r²SCAN+D4 predicts that the (10-13) surface of AlSiTe3 (P-31m) has a surface energy of 0.22 J m-2.